First-principles data

Within the study of doping limits (r2SCAN+rVV10, against HSE06's band edges), Sn2Sb2Te5 (P-3m1) is found to have an n-type Fermi-level pinning position below the conduction band edge of 0.50 eV and a p-type pinning level E_pin − E_VBM of -0.27 eV.
Within the study of doping limits (r2SCAN, against HSE06's band edges), SnCaGeO5 (C2/c) is found to have an n-type Fermi-level pinning position below the conduction band edge of -0.09 eV and a p-type pinning level E_pin − E_VBM of 1.24 eV.
Within the study of doping limits (r2SCAN+rVV10, against HSE06's band edges), Mg2SrN2 (P-3m1) is found to have an n-type Fermi-level pinning position below the conduction band edge of 0.11 eV, a p-type pinning level E_pin − E_VBM of 0.32 eV and a larger of the n-type and p-type doping limits of 0.32 eV.
Within the study of doping limits (r2SCAN+rVV10, against HSE06's band edges), Ru2ThP2 (Pnma) is found to have an n-type Fermi-level pinning position below the conduction band edge of -0.202 eV and a p-type pinning level E_pin − E_VBM of -0.91 eV.
AuP2 (P21/c) was studied in the study of doping limits (r2SCAN, against HSE06's band edges), where its n-type Fermi-level pinning position below the conduction band edge equals 0.43 eV, its p-type pinning level E_pin − E_VBM equals -1.15 eV and its min(n-type doping limit below CBM, p-type doping limit above VBM) equals -1.15 eV.
Within the study of doping limits (r2SCAN, against HSE06's band edges), cubic GaAs is found to have an n-type Fermi-level pinning position below the conduction band edge of -0.34 eV, a p-type pinning level E_pin − E_VBM of -0.92 eV and a min(n-type doping limit below CBM, p-type doping limit above VBM) of -0.92 eV.
Within the study of doping limits (r2SCAN, against HSE06's band edges), ZnCdSeS (R3m) is found to have an n-type Fermi-level pinning position below the conduction band edge of -0.50 eV and a p-type pinning level E_pin − E_VBM of -0.39 eV.
Within the study of doping limits (r2SCAN, against HSE06's band edges), Be2GeSiP4 (I-4) is found to have an n-type Fermi-level pinning position below the conduction band edge of -0.36 eV, a p-type pinning level E_pin − E_VBM of -0.08 eV and a min(n-type doping limit below CBM, p-type doping limit above VBM) of -0.36 eV.
SnHgCuAgTe4 (I-4) was studied in the study of doping limits (r2SCAN+rVV10, against HSE06's band edges), where its n-type Fermi-level pinning position below the conduction band edge equals -0.08 eV, its p-type pinning level E_pin − E_VBM equals 0.02 eV and its min(n-type doping limit below CBM, p-type doping limit above VBM) equals -0.08 eV.
ZnCu2Sr2O2S2 (I4/mmm) was studied in the study of doping limits (r2SCAN, against HSE06's band edges), where its n-type Fermi-level pinning position below the conduction band edge equals 1.51 eV, its p-type pinning level E_pin − E_VBM equals 0.32 eV and its min(n-type doping limit below CBM, p-type doping limit above VBM) equals 0.32 eV.
Within the study of doping limits (r2SCAN, against HSE06's band edges), In5P3Te3 (Pmm2) is found to have an n-type Fermi-level pinning position below the conduction band edge of -0.35 eV, a p-type pinning level E_pin − E_VBM of -0.39 eV and a min(n-type doping limit below CBM, p-type doping limit above VBM) of -0.39 eV.
marcasite-type RuTe2 (Pnnm) was studied in the study of doping limits (r2SCAN, against HSE06's band edges), where its n-type Fermi-level pinning position below the conduction band edge equals -0.35 eV, its p-type pinning level E_pin − E_VBM equals -0.93 eV and its min(n-type doping limit below CBM, p-type doping limit above VBM) equals -0.93 eV.
Within the study of doping limits (r2SCAN, against HSE06's band edges), Bi3SmO6 (Pa-3) is found to have an n-type Fermi-level pinning position below the conduction band edge of 1.99 eV.
Within the study of doping limits (r2SCAN, against HSE06's band edges), AcSb (Fm-3m) is found to have an n-type Fermi-level pinning position below the conduction band edge of -2.14 eV and a p-type pinning level E_pin − E_VBM of -0.82 eV.
ZnSrBaP2 (Cmc2_1) was studied in the study of doping limits (r2SCAN+rVV10, against HSE06's band edges), where its n-type Fermi-level pinning position below the conduction band edge equals -0.07 eV, its p-type pinning level E_pin − E_VBM equals -0.29 eV and its larger of the n-type and p-type doping limits equals -0.07 eV.
In2GeTe (I-42d) was studied in the study of doping limits (r2SCAN, against HSE06's band edges), where its n-type Fermi-level pinning position below the conduction band edge equals -0.53 eV, its p-type pinning level E_pin − E_VBM equals 0.17 eV and its larger of the n-type and p-type doping limits equals 0.17 eV.
WIn6O12 (R-3) was studied in the study of doping limits (r2SCAN, against HSE06's band edges), where its n-type Fermi-level pinning position below the conduction band edge equals 0.02 eV and its p-type pinning level E_pin − E_VBM equals 2.09 eV.
Ba2GeSe4 (P21/m) was studied in the study of doping limits (r2SCAN+rVV10, against HSE06's band edges), where its n-type Fermi-level pinning position below the conduction band edge equals 0.38 eV.
Within the study of doping limits (r2SCAN+rVV10, against HSE06's band edges), ZnCu2SiTe2S2 (Fmm2) is found to have an n-type Fermi-level pinning position below the conduction band edge of 0.85 eV, a p-type pinning level E_pin − E_VBM of -0.39 eV and a min(n-type doping limit below CBM, p-type doping limit above VBM) of -0.39 eV.
ScCu3Se3 (R-3) was studied in the study of doping limits (r2SCAN, against HSE06's band edges), where its n-type Fermi-level pinning position below the conduction band edge equals 1.30 eV and its p-type pinning level E_pin − E_VBM equals -0.31 eV.
Within the study of doping limits (r2SCAN+rVV10, against HSE06's band edges), AgI (F-43m) is found to have an n-type Fermi-level pinning position below the conduction band edge of 1.36 eV and a p-type pinning level E_pin − E_VBM of -0.20 eV.
Within the study of doping limits (r2SCAN+rVV10, against HSE06's band edges), InAgTeS (I2_12_12_1) is found to have an n-type Fermi-level pinning position below the conduction band edge of 0.12 eV and a p-type pinning level E_pin − E_VBM of 0.22 eV.
Within the study of doping limits (r2SCAN, against HSE06's band edges), Ga4GeC4 (P6_3mc) is found to have an n-type Fermi-level pinning position below the conduction band edge of 1.26 eV, a p-type pinning level E_pin − E_VBM of 0.11 eV and a larger of the n-type and p-type doping limits of 1.26 eV.
TiMg2O4 (P4_122) was studied in the study of doping limits (r2SCAN, against HSE06's band edges), where its n-type Fermi-level pinning position below the conduction band edge equals 0.13 eV and its p-type pinning level E_pin − E_VBM equals 2.19 eV.
Within the study of doping limits (r2SCAN, against HSE06's band edges), chalcopyrite AlAgS2 is found to have an n-type Fermi-level pinning position below the conduction band edge of 1.13 eV, a p-type pinning level E_pin − E_VBM of -0.04 eV and a larger of the n-type and p-type doping limits of 1.13 eV.
Within the study of doping limits (r2SCAN, against HSE06's band edges), SnCaSr (Pnma) is found to have an n-type Fermi-level pinning position below the conduction band edge of -0.75 eV, a p-type pinning level E_pin − E_VBM of -0.58 eV and a larger of the n-type and p-type doping limits of -0.58 eV.
Ti3Y2O8Cl2 (Pbcn) was studied in the study of doping limits (r2SCAN, against HSE06's band edges), where its n-type Fermi-level pinning position below the conduction band edge equals -0.09 eV.
Within the study of doping limits (r2SCAN+rVV10, against HSE06's band edges), Cs2Au2SnS4 (Fddd) is found to have an n-type Fermi-level pinning position below the conduction band edge of 0.60 eV, a p-type pinning level E_pin − E_VBM of 0.40 eV and a larger of the n-type and p-type doping limits of 0.60 eV.
Pt2NaSe3 (P6_3mc) was studied in the study of doping limits (r2SCAN+rVV10, against HSE06's band edges), where its n-type Fermi-level pinning position below the conduction band edge equals 0.06 eV, its p-type pinning level E_pin − E_VBM equals 0.43 eV and its larger of the n-type and p-type doping limits equals 0.43 eV.
Within the study of doping limits (r2SCAN, against HSE06's band edges), orthorhombic HfCaO3 (Pnma) is found to have an n-type Fermi-level pinning position below the conduction band edge of 0.51 eV and a p-type pinning level E_pin − E_VBM of 1.47 eV.
Cd2HgTe2Se (Cmc2_1) was studied in the study of doping limits (r2SCAN+rVV10, against HSE06's band edges), where its n-type Fermi-level pinning position below the conduction band edge equals -0.32 eV and its p-type pinning level E_pin − E_VBM equals -0.22 eV.
Within the study of doping limits (r2SCAN+rVV10, against HSE06's band edges), MgCN2 (R-3m) is found to have an n-type Fermi-level pinning position below the conduction band edge of 0.74 eV and a p-type pinning level E_pin − E_VBM of 0.98 eV.